| Crystal | Symmetry | Case | Functional | Remark | Result |
|---|---|---|---|---|---|
| rhombohedral GaAlPAs | R3m | Al-site Sn, 1 in every 7 substituted | DFT (LDA) | doubtful: it includes the strain energy of another functional's geometry | ΔE_sub 1.87 eV |
| orthorhombic CdInAlO4 | Imma | Cd-site Tl, 1 in every 4 substituted | DFT-PBE | - | ΔE_sub 1.47 eV |
| monoclinic In4SeS3 | Pm | - | DFT-PBEsol | - | theoretical largest spacing between adjacent energy levels near the Fermi level 0.823 eV; theoretical occupied-unoccupied gap 0.823 eV |
| rhombohedral BiSbTe3 | R3m | two-dimensional crystal, 1L nanosheet | DFT (LDA) | - | effective mass of electrons 0.09 m₀ |
| tetragonal HfTi3(110) surface | P4/mmm | slab thickness = 8.5 Å | DFT (LDA) | - | work function Φ 3.51 eV |
| monoclinic HfZr2Nb3N6 | Pm | neutral H in an interstitial position, 24-atom supercell, referenced to the pure elements | MACE-MPA-0 (machine-learned potential) | - | E_form 0.76 eV |
| monoclinic Fe3Au5 | P2/m | - | DFT (LDA) | - | mean interatomic distance between gold and its 12 nearest neighbouring atoms 2.777 angstrom |
| tetragonal MgZnO2 | P4/mmm | - | DFT (LDA) | - | volume 9.2 Å³/atom |
| Ni2AgSn | Fm-3m | (110) surface, 8.6 Å film | DFT-PBEsol | - | work function Φ 4.72 eV |
| trigonal GaAl2Sb3 | P3m1 | - | MACE-MPA-0+D3(BJ) (machine-learned potential) | - | E_form -0.10 eV atom⁻¹ |
| orthorhombic Sc3In2N5 | Immm | - | DFT-PBE | - | volume 12.1 Å³/atom |
| cristobalite-type BPO4 | - | neutral O vacancy, 30-atom supercell, referenced to the pure elements | DFT-r2SCAN | - | E_form 4.85 eV |